Relaxed structures from a DFT study of As on Al's site in GaAl7N8 (Cm)

They can include metastable forms and reference structures, such as a clean host or a free molecule. Learned potentials proposed many of the starting structures, and made any amorphous part.

A periodic cell (Al27AsGa4N32, charge -2), relaxed in r2SCAN with forces of up to 0.34 eV/Å left:
64
Lattice="-5.0094 -6.2314 -5.3961 5.0094 -6.2314 5.3961 -5.0098 -6.2314 5.3975" pbc="T T T"
Al -5.119 -7.809 -2.739
As -2.692 -6.235 -2.339
N -4.37 -9.312 -1.861
Al -2.463 -9.329 -1.805
Al -2.464 -3.137 -1.804
N -6.966 -9.352 0.004
Ga -5.02 -9.337 -0.015
N -1.906 -9.326 -0.013
N -1.906 -3.138 -0.012
N -1.768 -6.232 0.379
Al -7.535 -10.972 0.918
N -4.382 -10.939 0.867
Al -2.514 -10.881 0.86
N 0.57 -10.855 0.891
N 0.641 -7.862 0.932
N -4.388 -7.756 0.921
Al -2.471 -7.77 0.929
Al -2.471 -4.694 0.93
N 0.641 -4.602 0.933
N 0.569 -1.61 0.891
N -6.724 -14.172 2.598
N -2.001 -14.115 2.638
N -6.727 -10.76 2.6
N -2.001 -10.812 2.638
Al -4.876 -14.013 2.695
Al -4.878 -10.915 2.696
Al -0.11 -10.886 2.656
Al -5 -7.792 2.7
Al -0.004 -7.803 2.683
Al -0.003 -4.662 2.683
N -1.891 -7.825 2.751
N -1.89 -4.639 2.751
N 0.639 -9.384 3.536
N -4.373 -6.233 3.547
N -4.405 -15.603 3.605
Al -2.528 -15.597 3.617
N -4.272 -12.464 3.569
Al -2.255 -12.463 3.611
N -0.153 -12.463 3.597
N -4.406 -9.325 3.605
Al -2.529 -9.331 3.617
Al -2.466 -6.232 3.561
N 0.605 -6.233 3.565
Al 2.503 -6.232 3.581
N -1.874 -6.232 5.335
Al -5.016 -15.558 5.383
Ga -4.975 -12.463 5.404
Al -0.053 -12.463 5.421
Al -5.016 -9.369 5.383
Ga -0.012 -9.359 5.381
N -1.957 -9.343 5.399
Al 0.008 -6.232 5.363
N 3.053 -6.232 5.383
N -1.967 -12.464 5.527
Al -2.509 -14.043 6.333
Al -2.509 -10.884 6.333
N 0.622 -10.939 6.317
N 0.628 -7.757 6.263
Al 2.496 -7.814 6.257
Al -2.526 -7.725 6.313
N -1.886 -14.02 8.124
N -1.885 -10.909 8.123
Al 0.01 -10.905 8.096
Ga -0.004 -12.463 10.785

A periodic cell (Al27AsGa4N32, charge -1, atomic moments summing to 0.6 μB), relaxed in r2SCAN with forces of up to 0.15 eV/Å left:
64
Lattice="-5.0094 -6.2314 -5.3961 5.0094 -6.2314 5.3961 -5.0098 -6.2314 5.3975" pbc="T T T"
Ga -5.007 -6.232 -5.394
Al -5.117 -7.807 -2.722
As -2.614 -6.235 -2.2
N -4.368 -9.313 -1.857
Al -7.536 -9.376 -1.798
Al -2.464 -9.336 -1.804
Al -2.464 -3.13 -1.804
N -6.965 -9.344 -0.006
Ga -5.013 -9.33 -0.015
N -1.901 -9.33 -0.015
N -1.901 -3.134 -0.015
N -1.841 -6.232 0.165
Al -7.513 -10.926 0.891
N -4.388 -10.933 0.869
Al -2.515 -10.884 0.861
N 0.601 -10.867 0.919
N -4.391 -7.753 0.923
Al -2.483 -7.776 0.909
N 0.614 -7.848 0.931
Al -2.483 -4.688 0.909
N 0.614 -4.617 0.931
N 0.601 -1.598 0.919
N -6.735 -14.118 2.621
N -1.997 -14.118 2.637
N -6.737 -10.812 2.623
N -1.997 -10.809 2.637
Al -4.859 -14.014 2.695
Al -4.86 -10.914 2.696
Al -0.108 -10.888 2.674
Al -5.005 -7.789 2.702
N -1.889 -7.795 2.721
Al 0.005 -7.801 2.695
N -1.888 -4.669 2.721
Al 0.005 -4.663 2.695
N 0.641 -9.382 3.539
N -4.408 -15.606 3.608
N -4.264 -12.464 3.561
Al -2.249 -12.463 3.612
N -0.148 -12.463 3.618
N -4.408 -9.322 3.608
Al -2.527 -9.32 3.597
N -4.381 -6.232 3.557
Al -2.481 -6.232 3.578
N 0.604 -6.232 3.576
Al 2.505 -6.232 3.584
Al -5.01 -15.572 5.394
Ga -4.964 -12.464 5.377
Al -0.084 -12.464 5.441
Al -5.01 -9.355 5.393
N -1.956 -9.352 5.39
Ga -0.004 -9.366 5.381
N -1.89 -6.232 5.368
Al 0.009 -6.232 5.374
N 3.06 -6.232 5.386
N -1.985 -12.464 5.529
Al -2.525 -14.036 6.33
Al -2.525 -10.891 6.329
N 0.618 -10.943 6.32
Al -2.504 -7.77 6.287
N 0.622 -7.763 6.265
Al 2.494 -7.812 6.257
N -1.893 -14.026 8.116
N -1.893 -10.902 8.116
Al 0.004 -10.908 8.098

A periodic cell (Al27AsGa4N32, charge -1, atomic moments summing to 0.6 μB), relaxed in r2SCAN with forces of up to 0.11 eV/Å left:
64
Lattice="-5.0094 -6.2314 -5.3961 5.0094 -6.2314 5.3961 -5.0098 -6.2314 5.3975" pbc="T T T"
Al -5.079 -7.812 -2.709
As -2.636 -6.232 -2.232
Al -7.524 -9.359 -1.8
Al -2.476 -9.389 -1.803
N -4.379 -9.338 -1.847
N -4.774 -6.232 -1.779
N -6.966 -9.335 -0.022
Ga -5.021 -9.344 -0.005
N -1.9 -9.347 -0.004
Ga -0.016 -6.232 -0.008
N -1.9 -3.118 -0.004
N -1.894 -6.233 0.193
Al -7.516 -10.91 0.896
N -4.374 -10.937 0.886
Al -2.501 -10.899 0.881
N 0.596 -10.866 0.92
N -4.403 -7.763 0.93
Al -2.5 -7.791 0.913
N 0.619 -7.834 0.923
Al -2.501 -4.674 0.913
N 0.619 -4.631 0.923
N 0.596 -1.599 0.92
N -6.757 -14.271 2.582
N -6.757 -10.656 2.582
Al -4.93 -14.051 2.686
N -1.956 -14.051 2.676
Al -4.929 -10.876 2.686
N -1.956 -10.876 2.676
Al -0.07 -10.884 2.687
Al -5.01 -7.787 2.708
N -1.89 -7.809 2.717
Al 0.001 -7.794 2.692
N -1.891 -4.656 2.717
Al 0.001 -4.671 2.692
N -4.37 -12.464 3.548
N 0.631 -9.358 3.549
N -4.392 -15.606 3.611
Al -2.447 -12.464 3.605
N -4.392 -9.321 3.611
Al -2.514 -9.337 3.596
Al 2.533 -9.307 3.593
N -4.372 -6.232 3.559
Al -2.474 -6.232 3.579
N 0.593 -6.232 3.585
Al 2.494 -6.233 3.592
Al -5.004 -15.571 5.393
N -1.947 -12.464 5.439
Al -0.04 -12.464 5.435
Al -5.004 -9.357 5.393
N -1.957 -9.361 5.374
Ga -0.012 -9.352 5.391
Ga -5.004 -6.232 5.397
N -1.887 -6.232 5.375
Al 0.01 -6.232 5.386
N 3.063 -6.232 5.39
Al -2.511 -14.027 6.311
Al -2.511 -10.901 6.311
N 0.606 -10.933 6.326
Al -2.507 -7.786 6.292
N 0.635 -7.759 6.282
Al 2.508 -7.797 6.277
N -1.897 -13.984 8.103
N -1.897 -10.944 8.104
Al -0.001 -10.909 8.104
